CoSi$_{2}$ (cobalt disilicide) (No. 225), free-standing 0.62 nm diameter [110] nanowire, 9 atoms per repeat, as Co3Si6
functional: RPBE on rescaled r2SCAN geometries
remark: this method missed its lab check on elements' work functions
WF: 4.44 eV

gas-phase formation of W(SiHCl$_{2}$)Cl$_{4}$ and HCl from WCl$_{5}$ and SiH$_{2}$Cl$_{2}$ by silylation
functional: ωB97X-D3(BJ)
ΔS of reaction at 1 bar and 298 K: -13.6 J/(mol K)
ΔZPE of reaction: -4.4 kJ mol⁻¹

van der Waals stack of 3 InSe monolayers in AbbA-BccB-CaaC registry, sites lettered from the bottom, anions in capitals
functional: DFT (LDA)
remark: not checked against measurements; the LDA lacks long-range dispersion
interlayer binding energy per interface: 10.25 meV/Å²

initially clean, siloxane-terminated α-quartz SiO$_{2}$(0001) with 3.5 O/nm² replaced by F (2 F per O), removal of one surface atom as SiF4(g), 1.44 nm² cell
functional: HSE06//r2SCAN+rVV10
remark: not checked against measurements; a rebuilt layer, which a real surface needn't reach; an upper bound
lowest removal energy found among the sites, with any ligands supplied by the surface: 7.20 eV

alpha-aluminum oxide (No. 167), copper interstitial, in the lowest form on its migration path
functional: DFT-PBEsol
remark: not checked against measurements
lowest of the three principal elastic dipole components, charge +1, Fermi level pinned to the VBM (positive = lattice dilation): 10.7 eV
intermediate principal value of the elastic dipole tensor (positive = expansive) for charge state +1, Fermi level at the VBM: 10.7 eV
largest principal value of the elastic dipole tensor in charge state +1 with the Fermi level at the VBM (positive for lattice expansion): 26.3 eV

C (carbon) (No. 227), vanadium at a substitutional site, in its lowest form at each charge
functional: hybrid DFT (HSE06)
ΔE$_{f}$ (q = 0) at a hydrostatic volume change ΔV/V$_{0}$ = -1.5%: 480 meV
ΔE$_{f}$ (q = 0) at a hydrostatic volume change ΔV/V$_{0}$ = +1.5%: -470 meV
change in defect formation energy at -2% biaxial strain in the (001) plane, most favorable orientation, charge state 0: 959 meV
change in defect formation energy at +2% biaxial strain in the (001) plane, most favorable orientation, charge state 0: -1194 meV
E$_{form}$(ε = -1%) − E$_{form}$(ε = 0), uniaxial σ ∥ [110], q = 0, lowest-energy orientation: 228 meV
E$_{form}$(ε = +1%) − E$_{form}$(ε = 0), uniaxial σ ∥ [110], q = 0, lowest-energy orientation: -298 meV

gaseous Si(NH2)(NMe2)3⁺, doublet, cation of: aminotris(dimethylamino)silane
functional: ωB97X-D3(BJ)
Hirshfeld spin population per dimethylamido ligand (lowest value): 0.00
maximum Hirshfeld spin population on a single dimethylamido ligand: 0.49

hydrogen interstitial (H_i) in amorphous Ga-Zn oxide with Ga:Zn = 2:1, 168-atom sample no. 7
functional: HSE06 (relaxed in HSE06)
remark: a learned potential made the glass; not checked against measurements; the RPA puts such levels lower in energy
(+1/-1) transition level below the conduction band minimum (most stable site for each charge state, hydride only for charge -1): -0.23 eV
defect level +1/-1 below E$_{C}$ (positive = below the CBM), with each charge state at its minimum-energy site: -0.15 eV

NiSi (nickel monosilicide) (No. 62), free-standing 0.77 nm thick (100) film, 12 atomic layers, both faces Si-terminated and cut 0.87 Å above the next Ni layer, with 5.4 F atoms/nm² adsorbed in an ordered layer on the top face
functional: PBEsol on rescaled r2SCAN geometries
remark: not checked against measurements
[E(slab + n F) − E(slab) − (n/2) E(F$_{2}$)]/n without ZPE: -4.20 eV

conversion of [Hf(OH)$_{4}$(H$_{2}$O)$_{2}$] to [Hf(C$_{2}$H$_{3}$O$_{2}$)(OH)$_{3}$(H$_{2}$O)$_{2}$] in water with uptake of C$_{2}$H$_{4}$O$_{2}$ and release of H$_{2}$O, ligand, in any protonation state: acetate
functional: r2SCAN-D4/SMD//B3LYP-D4 with no outer waters
remark: not checked against measurements, and ωB97M-V/SMD's mean absolute error on binding constants is 8.1 log units
log10 equilibrium constant (25 °C): 5.8

step in which adsorbed CH$_{2}$CHCH$_{2}$O and adsorbed O react to give adsorbed CH$_{2}$CHCHO and adsorbed OH on Ru(0001)
functional: r2SCAN+rVV10//rev-vdW-DF2
remark: not checked against measurements
reaction energy for separately adsorbed reactants and products: 0.33 eV

[In(H$_{2}$O)$_{6}$]³⁺(aq) + C$_{2}$H$_{8}$N$_{2}$(aq) ⇌ [In(C$_{2}$H$_{8}$N$_{2}$)(H$_{2}$O)$_{4}$]³⁺(aq) + 2 H$_{2}$O, ligand, in any protonation state: ethylenediamine
functional: ωB97M-V/SMD//B3LYP-D4 with 12 explicit outer waters
remark: this method missed its lab check; the method's mean absolute error on like measurements is 1.8 log units; a structure keeps a stray imaginary mode
log K for binding at 25 °C: 12.8
ΔG°_rxn(25 °C): -73.0 kJ mol⁻¹

diamond cubic silicon (No. 227), pair made of gold at a substitutional site and the oxygen interstitial, charge 0, spin 1/2, about Cs symmetry, nucleus: Si with 4 Si at 2.33 to 2.36 Å, 4.72 Å from the atom with the most spin, mean of 2 alike
functional: hybrid DFT (HSE06)
remark: the isotropic part lacks core polarization
²⁹Si HFC A$_{xx}$ (principal value of smallest magnitude): -7.50 MHz
intermediate-magnitude principal value of the ²⁹Si hyperfine tensor: -7.58 MHz
silicon-29 hyperfine interaction along the principal axis of strongest coupling: -14.8 MHz

gas-phase dissociation AlMe2(tBu) → AlMe(tBu) + CH3
functional: CCSD(T)//ωB97X-D3(BJ)
remark: not checked against measurements
BDE(0 K): 3.50 eV

hydroxylated β-Ga2O3(010), with 5.8 terminal OH and 5.8 bridging OH per nm², Cl atom (in ClMoO2; bonded to Mo) of the adsorbed product of the step O-H* + MoO2Cl2 → O-MoO2Cl* + HCl, coverage 0.73 per nm²
functional: PBEsol ΔSCF on r2SCAN+rVV10 geometries
remark: not checked against measurements; the product may have lower forms
ΔBE(Cl 2p3/2) vs. Cl bonded to Mo in MoO$_{2}$Cl$_{2}$(g): -2.45 eV

vacancy-compensated Co-doped Pca2₁ HfO$_{2}$, Co on 6.25% of cation sites and vacancies on 3.12% of O sites, stress-free, one quasi-random Hf30Co2O62 cell
functional: hybrid DFT (HSE06)
remark: not checked against measurements
bulk modulus K (VRH): 200 GPa
VRH shear modulus: 102 GPa

amorphous SiO2 with one OH group to six Si (modelled as Si36O75H6), reaction Si-OH + H2O → Si-OH + H2O of one molecule with one Si-OH bond, at one 1.61 Å bond picked as typical, with the attacked Si bonded to 4 O, and the leaving O to 1 H and 1 Si at an angle of 127° to the bond
functional: rev-vdW-DF2 on r2SCAN+rVV10 geometries
remark: not checked against measurements; the glass is a bond-switching model
pre-reaction complex (PRC) formation energy from the free gas molecule and the empty glass host: -0.48 eV

reactant complex of the gas-phase abstraction Ni(acac)2 + CH3 → Ni(CH3C(O)CHC(CH2)O)(acac) + CH4, quartet; acac: acetylacetonate
functional: ωB97X-D3(BJ)
C-H bond length (bond that breaks during the reaction): 1.10 Å
Mayer bond index of the C-H bond that the reaction cleaves: 0.95
d(C–H) for the bond formed by the reaction: 2.87 Å
Mayer bond order (MBO) of the C–H bond created during the reaction: 0.02

rutile tin dioxide (No. 136), indium substitutional on tin, charge -1, no free-carrier scattering, averaged over directions
functional: PBEsol (partly with r2SCAN force constants) + T-matrix and Boltzmann transport
remark: the same calculation in r2SCAN missed its lab check on dopants that give free carriers; the defect's scattering is probably a little low
concentration of defects at which the phonon thermal conductivity at 300 K falls by 10%: 1.8e+20 cm⁻³

monoclinic zirconium dioxide (No. 14), rhodium substitutional on zirconium, net spin 2 μB at charge +1 and 1 μB at charge 0
functional: DD-r2SCAN
remark: the host also self-traps holes; such values missed their lab check
free-to-bound emission linewidth at 0 K (hole capture in charge state 0): 0.44 eV

Al$_{2}$Ca (No. 227), randomly placed Al vacancies, 5.9 per 100 lattice sites, or 9% of the Al sites, atoms at rest, averaged over directions
functional: PBEsol + Kubo-Greenwood
remark: not checked against measurements
residual electrical resistivity: 56.3 micro-ohm cm
residual resistivity per unit defect concentration: 9.6 μΩ cm per % of sites

an isolated pair of neutral Rb and Hg atoms, lowest electronic state found, classical scattering by the repulsive part of the potential, by centre-of-mass energy
functional: scalar-relativistic LDA
remark: not checked against measurements
diffusion cross-section Q⁽¹⁾ at E = 100 eV: 5.35 Å²
diffusion cross-section Q⁽¹⁾ at E = 300 eV: 3.42 Å²
diffusion cross-section Q⁽¹⁾ at E = 1000 eV: 1.96 Å²
diffusion cross-section Q⁽¹⁾ at E = 3000 eV: 1.07 Å²

polar orthorhombic (Pca21) HfO2 with Sc on 12.5% of the cation sites and Nb on 12.5% of the cation sites, stress-free, one quasi-random Hf24Sc4Nb4O64 cell
functional: DFT (r2SCAN)
mean static k value at fixed strain: 24.1
static dielectric tensor component ε$_{11}$ at fixed strain, with 1 along the long axis a: 21.2
strain-clamped static dielectric constant ε$_{bb}$: 26.1
static dielectric tensor component ε$_{33}$ at fixed strain, with 3 along the polar axis c: 24.9

aqueous cleavage of the Si-N bond of Si(NH2)2(OH)-NHSiH3 (a cluster model of silicon nitride) by water (helped by acetic acid), 3 further explicit waters, etchant at 1 mol/L, associative path
functional: r2SCAN-D4/SMD//B3LYP-D4
remark: this method missed its lab check
TS4 Gibbs free energy w.r.t. reactants at infinite separation (Si–O bond making, 25 °C): -14.2 kJ mol⁻¹
free energy ΔG of the fourth reaction intermediate referenced to infinitely separated reactants (adduct, 25 °C): -20.9 kJ mol⁻¹
Gibbs energy change from the separated reactants to the fifth intermediate (adduct) at 25 °C: -24.5 kJ mol⁻¹
Gibbs energy of the sixth transition state relative to the separated reactants (2 H transfers, 25 °C): -14.9 kJ/mol
Gibbs free energy of intermediate 6 (adduct) relative to the separated reactants at 25 °C: -47.9 kJ mol⁻¹
Gibbs energy of the seventh transition state relative to the separated reactants (Si-N breaks, 25 °C): -34.7 kJ/mol

reduced-density amorphous InGaZnO$_{4}$ (ρ = 4.75 g cm⁻³), O atom (neighbours Zn at 1.90 Å (which has 3 O), Zn at 1.96 Å (4 O), In at 2.06 Å (3 O); 4.19 Å from the defect) at an O vacancy holding one H (charge 0; as H on metal; the missing O was bonded to 2 In and 1 Zn; nearest metals Zn at 1.7 Å, In at 2.3 Å, In at 2.4 Å, Ga at 3.2 Å and Ga at 3.7 Å)
functional: LAK on r2SCAN geometries
remark: a learned potential made the glass; this form is never the stable one in HSE06
spin-up minus spin-down s-electron count in the atomic PAW sphere: 0.009 electrons
p component of the local spin magnetization in the PAW sphere: 0.094 electrons

amorphous phase of In-Ga-Zn-O with 2:3:1 cation stoichiometry, O atom (bonded to 1 In and 2 Ga; 2.62 Å from the defect) at an O vacancy holding one H (charge +1; as H on metal; the missing O was bonded to 1 In and 2 Ga; nearest metals Ga at 1.7 Å, In at 2.0 Å, Ga at 2.8 Å, Ga at 2.9 Å and Ga at 3.3 Å)
functional: LAK on r2SCAN geometries
remark: such values missed their lab check; a learned potential made the glass
C_Q(¹⁷O): 4.99 MHz

gas-phase reaction Si(CH3)2(N(CH3)2)2 + Si(OH)(OSiH3)3 → Si(CH3)2(N(CH3)2)(OSi(OSiH3)3) + HN(CH3)2, second reactant: a molecular model of a lone silanol; surface modeled: silica
functional: transition-state theory with Eckart tunneling on r2SCAN-D4//ωB97X-D3(BJ)
remark: not checked against measurements; part of the path wasn't followed, so the barrier may be higher
log₁₀ of the second-order rate constant (cm³ molecule⁻¹ s⁻¹) in the infinite-pressure limit at 100 °C: -21.9
log₁₀ of the second-order rate constant (cm³ molecule⁻¹ s⁻¹) in the infinite-pressure limit at 200 °C: -21.2
log₁₀ of the second-order rate constant (cm³ molecule⁻¹ s⁻¹) in the infinite-pressure limit at 300 °C: -20.7
log₁₀ of the second-order rate constant (cm³ molecule⁻¹ s⁻¹) in the infinite-pressure limit at 400 °C: -20.3

acidic In–As hydrolysis (cluster: In(OH)$_{2}$(H$_{2}$O)-AsH$_{2}$, model for: InAs, etchant: aq. H$_{3}$O⁺), 3 further explicit waters, etchant at 1 mol/L, hydrolysis
functional: ωB97M-V/SMD//B3LYP-D4
remark: this method missed its lab check; the metal has fewer neighbors than in many solids, so may react far more easily than its film; the metal may hold too few waters; ωB97M-V's barriers on metals are below measured ones
gas-phase electronic energy component of the Gibbs free energy of activation at 25 °C: 176.9 kJ mol⁻¹
implicit solvation contribution to the free energy barrier at 25 °C: -53.2 kJ mol⁻¹
ΔZPE‡ at 25 °C: -18.9 kJ mol⁻¹
finite-temperature enthalpy correction to the Gibbs free energy barrier (without ZPVE) at 25 °C: -1.9 kJ mol⁻¹
contribution of the entropy of activation to ΔG‡ at 25 °C (−TΔS‡): 2.8 kJ mol⁻¹

Si3H8 adsorbed on Sc/Si-terminated ScSi(010) (axes c < a < b)
functional: optB88-vdW//rev-vdW-DF2
remark: the same calculation in rev-vdW-DF2 missed its lab check; some starts fell apart, so it may be short-lived
energy of adsorption (negative = exothermic): -2.22 eV
formation energy (reference species: SiH$_{4}$(g), H$_{2}$(g)): -2.03 eV

NH$_{2}$/NH-terminated a-Si$_{3}$N$_{4}$ (4.3 NH$_{2}$ nm⁻², 4.3 NH nm⁻²), F atom (in C2F3O2; bonded to C; one of 3 alike) of reacted CF3COOH (split into C2F3O2 (on Si) and H (on N)), coverage 0.86 per nm²
functional: r2SCAN ΔSCF on r2SCAN+rVV10 geometries
remark: not checked against measurements; one small patch, and a learned potential made the glass; the surface is metastable, as it has a lower form; other products may be lower
ΔBE(F 1s) vs. F bonded to C in CF$_{3}$COOH(g): -1.69 eV
F 1s CLS in the initial-state approximation, relative to F bonded to C in isolated CF$_{3}$COOH molecules: -0.76 eV
screening term in ΔE$_{B}$(F 1s) relative to C-bound F in CF$_{3}$COOH(g): -0.93 eV

2H-molybdenum disulphide (No. 194), bismuth substitutional on molybdenum
functional: r2SCAN+rVV10 with HSE06 band edges
remark: such peaks were too low in GaN; this method missed its lab check on levels
peak emission energy E$_{em}$ for electron capture at charge 0 (if radiative): 0.91 eV

adsorbed layer of Br atoms on Si-terminated tetragonal WSi$_{2}$(112), 1.24 nm² cell
functional: rev-vdW-DF2
remark: the surface itself rearranges
work function of the adsorbate-covered surface at 9.6 per nm²: 5.28 eV
average Bader charge per adsorbate at a coverage of 9.6 nm⁻²: -0.58 e